{"formula": "RhCuAl2", "sg": "Fm-3m", "case": "Sn substituting for Al, 1 in 16", "xc": "LDA", "density of states within about 0.4 eV of the Fermi energy [states/eV per atom]": 0.367}
{"formula": "Mn₂PtCu", "sg": "F222, orthorhombic", "xc": "r2SCAN+rVV10", "remark": "not the ground state", "magnetic moment [μB per atom]": 2.10}
{"formula": "Pt₆Cu₅Al", "sg": "Cmmm, orthorhombic", "case": "(0 1 0)-oriented surface, film 11.7 angstroms in thickness", "xc": "LDA", "work function Φ [eV]": 5.41}
{"formula": "V₃Ga₂N", "sg": "P4₁32, cubic", "case": "substitutional F on the N site (F(N)), substitution level 1/4", "xc": "r²SCAN", "density of states within about 0.4 eV of the Fermi energy [states/eV per atom]": 0.638}
{"formula": "Zr₆CoIn₂", "sg": "P-62m, hexagonal", "case": "substitutional Mg on the In site (Mg(In)), Mg doping level: 25%", "xc": "rev-vdW-DF2", "density of states within about 0.4 eV of the Fermi energy [states/eV per atom]": 1.178}
{"formula": "Mg₂Cd₂S₃Se", "sg": "Cmmm, orthorhombic", "case": "neutral Cd vacancy (V(Cd)), 32 atoms per supercell, pure elements as reference", "xc": "PBEsol", "ΔE_f [eV]": 2.49}
{"formula": "KNa₂BiBr₆", "sg": "R3, rhombohedral", "case": "substitutional Zn on the Na site (Zn(Na)) (site 2 of 2), substitution level 1/6", "xc": "PBEsol+D3", "computed largest eigenvalue gap in the neighborhood of the Fermi level [eV]": 2.036, "computed E_LUMO − E_HOMO [eV]": 0.321}
{"formula": "Hf₄Bi₂AsP", "sg": "P-3m1, trigonal", "xc": "r²SCAN", "unit-cell parameter a [angstrom]": 3.886, "cell length c [angstrom]": 13.35}